Ti$_2$WSi$_6$ (space group C222)
functional: DFT-r2SCAN
incompressibility: 178 GPa

Hf5Rh3 (space group P4/mmm)
functional: DFT-r2SCAN
incompressibility: 165 GPa

V$_5$W$_4$Ru (space group P4/mmm)
functional: DFT-r2SCAN
incompressibility: 264 GPa

LuNi$_4$P$_2$ (space group P4$_2$/mnm)
functional: DFT-r2SCAN
incompressibility: 189 GPa